Simulation summary

compound & case & theory & remark & result \\
\hline
bare W(110) slab & reaction [C5H14NSi]* + HfCp2Cl2 → Cl* + [C5H14NSi]Hf(C5H5)2Cl* (HfCp2Cl2 = dichlorobis(cyclopentadienyl)hafnium) at a full inhibitor layer of (dimethylamino)trimethylsilane (bound by SiMe3(NMe2) → SiC5H14N* + ½ H2; 2.0 per nm²), 1.48 nm² cell & r²SCAN+rVV10 & not checked against measurements; the top may be a constrained point on the way into the layer & transition-state energy relative to the separated reactants 0.82 eV; activation energy E$_a$ referenced to the adsorbed state 1.39 eV \\
amorphous SiO$_2$ surface bearing 4.1 OH groups per nm² & reaction O-H* + Hf(NMe2)4 → O-Hf(NMe2)3* + HNMe2 (Hf(NMe2)4 = tetrakis(dimethylamido)hafnium) at a full inhibitor layer of 1,3-diisopropylimidazol-2-ylidene (bound by IiPr + H* → C9H17N2*; 0.7 per nm²), 1.45 nm² cell & optB88-vdW//r²SCAN+rVV10 & not checked against measurements; from a constrained structure, not a true saddle; one patch of a glass that a learned potential made; the slab has a lower form & transition-state energy relative to the separated reactants -1.35 eV; activation energy E$_a$ referenced to the adsorbed state 0.26 eV \\
amorphous Al$_2$O$_3$ surface bearing 7.2 OH groups per nm² & reaction [C5HF6O2]* + Mo(CO)6 → [C5HF6O2]Mo(CO)5* + CO at a full inhibitor layer of hexafluoroacetylacetone (enol) (bound by Hhfac + OH* → C5HO2F6* + H2O; 2.7 per nm²), 1.11 nm² cell & optB88-vdW//r²SCAN+rVV10 & not checked against measurements; from a constrained structure, not a true saddle; one patch of a glass that a learned potential made; the slab has a lower form & transition-state energy relative to the separated reactants 1.23 eV; activation energy E$_a$ referenced to the adsorbed state 1.92 eV \\
amorphous Si2N2O with 1.7 NH2, 3.4 OH and 3.4 NH per nm² & reaction O-H* + BCl3 → O-BCl2* + HCl, 1.18 nm² cell & r²SCAN+rVV10 & this method missed its lab check on barriers; a lower path may exist; a proton moves first, over the path's highest saddle; its edge-sharing tetrahedra may be unusually reactive; one patch of a glass that a learned potential made; the slab has a lower form & transition-state energy (relative to the separated reactants, after a proton's move) -1.33 eV; transition-state energy of a proton's move on adsorption (relative to the separated reactants) -0.89 eV \\
bare Pt(111) slab & reaction Ru(tmm)(CO)3 → Ru(tmm)(CO)2* + CO* (Ru(tmm)(CO)3 = tricarbonyl(trimethylenemethane)ruthenium) at a full inhibitor layer of butanethiol (bound by BuSH → C4H9S* + ½ H2; 5.4 per nm²), less one molecule per cell,, 1.67 nm² cell & optB88-vdW//r²SCAN+rVV10 & not checked against measurements; a higher saddle may lie on the way; from a constrained structure, not a true saddle & transition-state energy relative to the separated reactants -0.08 eV; activation energy E$_a$ referenced to the adsorbed state 0.72 eV; transition-state destabilization by the inhibitor (positive if raised), inhibited minus uninhibited surface at their respective best sites 2.95 eV \\
clean (100) surface of TiN & reaction Ru(PhEt)(Et-chd) → Ru(PhEt)* + Et-chd* (Ru(PhEt)(Et-chd) = (1-ethyl-1,4-cyclohexadiene)(ethylbenzene)ruthenium) at a full inhibitor layer of ethanol (bound by EtOH → C2H5O* + ½ H2; 6.7 per nm²), 1.78 nm² cell & r²SCAN+rVV10 & not checked against measurements; a surface atom is drawn up, over an unknown barrier; from a constrained structure, not a true saddle & transition-state energy relative to the separated reactants 5.71 eV; transition-state destabilization by the inhibitor (positive if raised), inhibited minus uninhibited surface at their respective best sites 5.60 eV \\
β-Si3N4(0001) with 6.0 OH and 6.0 NH per nm² & reaction O-H* + Ru(EtCp)2 → O-Ru(EtCp)* + EtCpH (Ru(EtCp)2 = bis(ethylcyclopentadienyl)ruthenium) at a full inhibitor layer of (dimethylamino)trimethylsilane (bound by SiMe3(NMe2) + H* → SiC3H9* + C2H7N; 2.0 per nm²), less one molecule per cell,, 1.50 nm² cell & HSE06-D3(BJ)//r²SCAN+rVV10 & not checked against measurements; from a constrained structure, not a true saddle; the slab has a lower form & transition-state energy relative to the separated reactants 0.26 eV; activation energy E$_a$ referenced to the adsorbed state 1.43 eV; transition-state destabilization by the inhibitor (positive if raised), inhibited minus uninhibited surface at their respective best sites -0.72 eV \\
bare Cu(111) slab & reaction [C6H4N3]* + Ru(tmm)(CO)3 → [C6H4N3]Ru(tmm)(CO)2* + CO (Ru(tmm)(CO)3 = tricarbonyl(trimethylenemethane)ruthenium) at a full inhibitor layer of benzotriazole (bound by benzotriazole → C6H4N3* + ½ H2; 4.7 per nm²), less one molecule per cell,, 1.48 nm² cell & r²SCAN+rVV10 & not checked against measurements & transition-state energy relative to the separated reactants 1.43 eV; activation energy E$_a$ referenced to the adsorbed state 2.00 eV; final-state energy with products adsorbed, relative to reactants at infinite separation 0.26 eV; reaction energy from the separated reactants to the separated products 1.22 eV \\
otherwise H-terminated 4H-SiC(0001) & reaction SiCl3CH3(g) → SiCl2CH3* + Cl* (dissociative adsorption) at two neighbouring top atoms (bare Si and bare Si), 0.98 nm² cell & ωB97M-V//r²SCAN+rVV10 & r2SCAN+rVV10 missed its lab check on barriers; a spin crossing wasn't calculated; its electronic state is in doubt & transition-state energy relative to the separated reactants -0.64 eV \\
amorphous HfO2 with 6.7 OH per nm² & reaction O-H* + HfCp2Me2 → O-Hf(C5H5)2Me* + CH4 (HfCp2Me2 = bis(cyclopentadienyl)dimethylhafnium) at a full inhibitor layer of bis(dimethylamino)dimethylsilane (bound by SiMe2(NMe2)2 + H* → SiC4H12N* + C2H7N; 1.7 per nm²), less one molecule per cell,, 1.19 nm² cell & rev-vdW-DF2//r²SCAN+rVV10 & not checked against measurements; one patch of a glass that a learned potential made & transition-state energy relative to the separated reactants 0.08 eV; activation energy E$_a$ referenced to the adsorbed state 1.08 eV; transition-state destabilization by the inhibitor (positive if raised), inhibited minus uninhibited surface at their respective best sites 0.35 eV; final-state energy with products adsorbed, relative to reactants at infinite separation -2.14 eV; reaction energy from the separated reactants to the separated products -1.94 eV \\
amorphous Ta$_2$O$_5$ surface bearing 4.7 OH groups per nm² & reaction O-[C5H13O2Si]* + HfCl4 → O-HfCl3* + [C5H13O2Si]Cl at a full inhibitor layer of trimethoxy(propyl)silane (bound by Si(nPr)(OMe)3 + H* → SiC5H13O2* + CH4O; 1.6 per nm²), less one molecule per cell,, 1.27 nm² cell & optB88-vdW//r²SCAN+rVV10 & not checked against measurements; one patch of a glass that a learned potential made; the slab has a lower form & transition-state energy relative to the separated reactants 0.73 eV; activation energy E$_a$ referenced to the adsorbed state 2.48 eV; final-state energy with products adsorbed, relative to reactants at infinite separation -0.95 eV; reaction energy from the separated reactants to the separated products 0.27 eV \\
hydrogenated amorphous silicon carbonitride (SiCN:H) with 39% H (modelled as Si36N22C28H54) & reaction Si-CH3 + H2S → Si-SH + CH4 of one molecule with one Si-CH3 bond, at one 1.87 Å bond picked as typical, with the attacked Si bonded to 1 H and 3 C, and the leaving C to 3 H and 1 Si at angles of 105°, 113° and 114° to the bond & r²SCAN+rVV10 & barely checked against measurements; the glass is a bond-switching model; probably about 0.2 eV too low, to judge by coupled cluster on molecules; the highest of 2 saddles & transition state energy E$_{TS}$ (referenced to the free gas and pristine glass) 1.97 eV; energy barrier relative to the most stable pre-reaction complex at the bond 2.29 eV \\
monoclinic ZrO$_2$($\bar{1}$11), hydroxylated (4.5 bridging OH per nm²) & reaction O-H* + MoCl5 → O-MoCl4* + HCl at a full inhibitor layer of (dimethylamino)trimethylsilane (bound by SiMe3(NMe2) + H* → SiC3H9* + C2H7N; 3.0 per nm²), 1.33 nm² cell & optB88-vdW//r²SCAN+rVV10 & not checked against measurements; from a constrained structure, not a true saddle & transition-state energy relative to the separated reactants 1.97 eV; activation energy E$_a$ referenced to the adsorbed state 2.52 eV; transition-state destabilization by the inhibitor (positive if raised), inhibited minus uninhibited surface at their respective best sites 3.84 eV \\
bare Ru(0001) slab & reaction [C6H13S]* + Ru(EtCp)2 → EtCp* + [C6H13S]Ru(EtCp) (Ru(EtCp)2 = bis(ethylcyclopentadienyl)ruthenium) at a full inhibitor layer of hexanethiol (bound by HexSH → C6H13S* + ½ H2; 5.7 per nm²), 1.57 nm² cell & r²SCAN+rVV10 & not checked against measurements; an inhibitor lifts off the surface, over an unknown barrier; from a constrained structure, not a true saddle & transition-state energy relative to the separated reactants 6.42 eV; activation energy E$_a$ referenced to the adsorbed state 6.83 eV \\
bare Mo(110) slab & reaction MoCp2H2 → MoH(C5H5)2* + H* (MoCp2H2 = bis(cyclopentadienyl)dihydridomolybdenum) at a full inhibitor layer of (dimethylamino)trimethylsilane (bound by SiMe3(NMe2) → SiC5H14N* + ½ H2; 2.0 per nm²), 1.54 nm² cell & rev-vdW-DF2//r²SCAN+rVV10 & not checked against measurements; the inhibitors move aside, over an unknown barrier; the top may be a constrained point on the way into the layer & transition-state energy relative to the separated reactants 0.39 eV; transition-state destabilization by the inhibitor (positive if raised), inhibited minus uninhibited surface at their respective best sites 3.30 eV \\
bare Co(0001) slab & reaction HfCl4 → HfCl3* + Cl* at a full inhibitor layer of acetylacetone (enol) (bound by Hacac → C5H7O2* + ½ H2; 2.7 per nm²), less one molecule per cell,, 1.47 nm² cell & r²SCAN+rVV10 & not checked against measurements; from a constrained structure, not a true saddle & transition-state energy relative to the separated reactants -1.88 eV; activation energy E$_a$ referenced to the adsorbed state 0.56 eV; transition-state destabilization by the inhibitor (positive if raised), inhibited minus uninhibited surface at their respective best sites 0.18 eV \\
amorphous TiO$_2$ surface bearing 4.1 OH groups per nm² & reaction MoCl5 → MoCl4* + Cl* at a full inhibitor layer of (dimethylamino)trimethylsilane (bound by SiMe3(NMe2) + H* → SiC3H9* + C2H7N; 3.4 per nm²), 1.46 nm² cell & r²SCAN+rVV10 & not checked against measurements; from a constrained structure, not a true saddle; one patch of a glass that a learned potential made; the top may be a constrained point on the way into the layer & transition-state energy relative to the separated reactants 0.06 eV; transition-state destabilization by the inhibitor (positive if raised), inhibited minus uninhibited surface at their respective best sites 1.47 eV \\